Simulation summary

Calculations on Mg$_{Ti}$-N$_{O}$ in anatase titanium dioxide (charge 0, spin 1/2, about Cs symmetry, nucleus: Ti with 6 O at 1.90 to 1.97 Å, 4.5 Å from the atom with the most spin, mean of 2 alike) with PBEsol on HSE06 geometries yield an A$_{iso}$(⁴⁷Ti) of -0.76 MHz, a dipolar hyperfine constant T for ⁴⁷Ti (A∥ = a$_{iso}$ + 2T) of -0.13 MHz, a ⁴⁷Ti quadrupolar coupling constant of 11.9 MHz and a site spin magnetisation (Voronoi-cell integration) of 0.001 electrons.